Simulation summary

BaLaBiCl8 (C2), +2% uniaxial strain along [010] by HSE06@PBE => calculated minimum direct energy gap 4.429 eV
tetragonal Li₆Se₂ClI (P4/mmm, tetragonal) by GW (G₀W₀@PBE) => calculated minimum direct energy gap 5.308 eV
rosiaite (lead metaantimonate), (10-10) plane strained biaxially by +2.4% by DFT (LDA) => calculated minimum direct energy gap 2.441 eV
trigonal Te (P3221), +1% uniaxial strain along [1-100], other dimensions held by r2SCAN+D4 => calculated minimum direct energy gap 0.386 eV [measured: unstrained Te (hexagonal, P3121): band gap = 0.33 eV]
SnGe2SiO8 (C2/m), +0.5% biaxial strain in the (001) plane by PBEsol+D3 => calculated minimum direct energy gap 1.624 eV
monoclinic Ge₂BiSb₃Te₈ (Cm, monoclinic), uniaxial strain ∥ [100]: -0.8% by AM05 (remark: doubtful: the gap is so narrow that the bands may be crossed or inverted) => calculated minimum direct energy gap 0.147 eV
CuAu-ordered GaP₀.₅As₀.₅ (P-4m2, tetragonal), keeping the Al₂PAs lattice by DFT-PBE => calculated minimum direct energy gap 1.012 eV [measured: GaP0.5As0.5 (alloy, F-43m): smallest direct gap = 2.04 eV (polycrystal, 1e+17 carriers per cm³, 300 K, electroreflectance)]
trigonal Lu₂Ge₂O₅ (P-3m1, trigonal), at 1.5 GPa by DFT (r2SCAN) => calculated minimum direct energy gap 1.045 eV